Crystal  Functional  Remark  σ over sites of the H insertion energy per atom, from H2 gas into the vacancy, empty charge state +2, filled charge state +1, E_F = CBM [eV]
H_O in a-InWO (In:W = 5:1)  r²SCAN  a learned potential made the glass; not checked against measurements; only 6 of 12 sites gave a value  0.32